r²SCAN gives interstitial H near the interface of amorphous Y2O3 on amorphous SiO2 (3.9 Å into the amorphous SiO2 from interface 1, bonded to 1 O at charge +1, bonded to 1 Si at charge -1) (remark: one site in one model; a metastable level in HSE06; its depth differs with its charge; the same calculation in HSE06 missed its lab check) a transition level above valence band of amorphous Y2O3 (0/-1) of 1.55 eV.